DFT results

With HSE, we obtain for substitutional oxygen neighboring substitutional sulfur in cubic diamond (C) (remark: O_C–S_C(-1) has rearranged away from the named sites; O_C–S_C(-2) has rearranged away from the named sites) a transition level above valence band (-1/-2) of 5.18 eV and a transition level below conduction band (-1/-2) of 0.13 eV.
With r2SCAN with HSE06 band edges, we obtain for manganese incorporated on the copper sublattice in NaCuTiS₃ (Pnma, No. 62) (remark: further charges may be stable) a transition level above valence band (+1/0) of 0.73 eV and a transition level below conduction band (+1/0) of 0.23 eV.
With r²SCAN, we obtain for the (10-1) surface of Ca4Ru2O9 (P21/c) (ending in half a plane of O over Ca2O0.5 (out of Ca3O), O, 3 O, CaRu2, 3 O and O, from the bulk band edges) an electron affinity of 2.88 eV.
Calculations on the neutral antimony vacancy in VSbS₄ (C2/m, No. 12) (Sb-rich growth conditions) with r2SCAN+rVV10 yield a unrelaxed formation energy of 4.81 eV and a change of net moment of 1 μB.
With r²SCAN, we obtain for the Sr₄IrO₆ (101̄1) surface (R3̄c, No. 167) (Sr-terminated, with 2 O beneath, from the bulk band edges) an ionization potential of 3.09 eV.
Calculations on the neutral sulfur vacancy in AgCr₂S₄ (Fd3̄m, No. 227) (S-rich growth conditions) with r²SCAN yield a defect formation energy of 1.43 eV.
With HSE, we obtain for the Mg₃ZnO₄ (3 1 0) surface (Pm3̄m, No. 221) (terminated by a half-occupied layer of Mg₂O₂, with MgZnO₂ beneath, from the bulk band edges) an ionization potential of 5.32 eV.
With r2SCAN+rVV10 with HSE06 band edges, we obtain for F on Te's site in BaGaAlTe4 (P4/nbm) a unpaired electrons (charge +1) of 0.00, a unpaired electrons (charge 0) of 1 and a unpaired electrons (charge -1) of 0.00.
Calculations on the tin–vacancy pair moving on the scandium sublattice in bixbyite Sc₂O₃ (charge state -2) with HSE (remark: r2SCAN's value in the smaller cell, where this and the later corrections are taken, differs from the larger cell's by 0.20 eV; this method missed its lab check) yield a migration barrier (in all three dimensions) of 2.85 eV.
With r2SCAN with HSE06 band edges, we obtain for the molybdenum vacancy in HoMoB₄ (Pbam, No. 55) (remark: further charges may be stable; 4f levels left out) a transition level above valence band (-1/-2) of 0.10 eV and a transition level below conduction band (-1/-2) of 0.41 eV.
With RPA+ on r2SCAN's orbitals, we obtain for nickel interstitial migration in zircon-type ZrSiO₄ (charge state +2, unpaired electrons: 2) (remark: this method missed its lab check) a migration barrier (along [0 0 1]) of 0.75 eV.
With r2SCAN with HSE06 band edges, we obtain for the terbium vacancy in TbTaO₄ (C2/c, No. 15) a zero phonon line (electron capture at charge -2) of 4.32 eV, a relaxation energy (electron capture at charge -2) of 1.31 eV, a mean phonon energy (electron capture at charge -2) of 46 meV, a lower bound on the Huang Rhys factor (electron capture at charge -2) of 28.7, a classical barrier to nonradiative capture (electron capture at charge -2) of 1.73 eV and an emission peak if radiative (electron capture at charge -2) of 3.01 eV.
Calculations on antisite zinc on the cadmium sublattice in Cd₄ZnS₅ (R3m, No. 160) (3a site at x = 0, y = 0, z = 0.2, growth conditions giving the lowest defect formation energy) with r2SCAN with HSE06 band edges yield a formation energy with Fermi level in mid gap of -0.02 eV.
Calculations on the CuMg₂InSe₄ (2 0 1̄) surface (Cm, No. 8) (Mg-terminated, with Se beneath and, on the other side, In-terminated, with Se beneath) with r2SCAN+rVV10 yield a mean surface energy of 0.54 J/m² and a mean tensile surface stress averaged over directions of 0.2 N/m.
Calculations on the SnTe₂ (0 1 0) surface (Pbca, No. 61) (Te-terminated, with Sn beneath) with r2SCAN+rVV10 yield an outer atoms move out from slab middle (Te) of -0.08 Å.
With r2SCAN+rVV10, we obtain for the C₂₀H₂₆MnN₄O₁₂S₂ (1 1̄ 0) surface (P1̄, No. 2) (terminated by H (out of MnC₂H₄N₂O₄), with C (out of C₄O), HN (out of H₂N), C (out of CH₂), H (out of HO₂), C (out of CH) and CH beneath, from the bulk band edges) an ionization potential of 4.73 eV.